According to LDA, Sc2YTe3 [P-3m1, #164] (remark: doubtful: it includes the strain energy of another functional's geometry) has a formation enthalpy of -1.25 eV per atom.
At the PBEsol level, Zn2Hg4Se5Te [P3m1, #156] shows a formation enthalpy of -0.29 eV per atom.
According to OFR2, Mg4ZnSe2Te3 [C2/m, #12] (remark: doubtful: it includes the strain energy of another functional's geometry) has a formation enthalpy of -0.88 eV per atom.
At the MS1 level, Ga4Fe2Sc [I4/mmm, #139] (remark: doubtful: it includes the strain energy of another functional's geometry) shows a formation enthalpy of -0.36 eV per atom.
According to r2SCAN, rock-salt HfN [Fm-3m] has a formation enthalpy of -1.88 eV per atom. In experiments on HfN (Fm-3m), the formation enthalpy is -88.2 kcal/mol (B1, 298 K).
At the PET-MAD-S 1.6+D3(BJ) (machine-learned potential) level, IBrCl2 [P-1, #2] shows a formation enthalpy of -0.40 eV per atom.
At the PBEsol level, Hf8Ni [I4/mmm] shows a formation enthalpy of 0.06 eV per atom.
At the LDA level, Pb2In8AsP3 [Pm, #6] shows a formation enthalpy of -0.05 eV per atom.
According to r2SCAN, Zr2TiMo2N5 [R3m, #160] has a formation enthalpy of -1.26 eV per atom.
At the PET-OMat-S (machine-learned potential) level, Pt9FeMn2 [P-3m1, #164] shows a formation enthalpy of -0.32 eV per atom.
At the PET-OMAD-S (machine-learned potential) level, MoNb2ZrSi4 [R-3m, #166] shows a formation enthalpy of -0.31 eV per atom.
According to vdW-DF-cx, PbGaKS4 [I-4, #82] (remark: doubtful: it includes the strain energy of another functional's geometry) has a formation enthalpy of -0.65 eV per atom.
At the r2SCAN level, Al6Rh3Ni2Co [Pm, #6] shows a formation enthalpy of -0.88 eV per atom.
According to revTPSS, Cu3P [Pm-3m, #221] has a formation enthalpy of 0.51 eV per atom. Experimentally, Cu3P (P63cm) has a formation enthalpy of -30.82 kcal/mol, or -0.3341 eV/atom (298 K).
At the LDA level, C5H10N2S2 [C2/c, #15] (remark: doubtful: it includes the strain energy of another functional's geometry) shows a formation enthalpy of -0.16 eV per atom.
At the SevenNet-0 (machine-learned potential) level, CoIr3Ru2 [Amm2, #38] shows a formation enthalpy of 0.04 eV per atom.